First-principles data

1. GaLaNi2 (P63/mmc): r²SCAN DOS within ~0.2 eV of EF 0.692 states/eV per atom
2. CuHLi (P4/mmm): r2SCAN+SOC DOS within ~0.2 eV of EF 0.223 states/eV per atom, average vF 8.489 10⁵ m/s
3. BaLa2O4 (Fd-3m): MACE-MPA-0+D3(BJ) (machine-learned potential) formation energy per atom -3.39 eV atom⁻¹
4. ZnGaSnBi2Sb (Imm2): GGA-PBEsol cell volume per atom 32.3 A^3/atom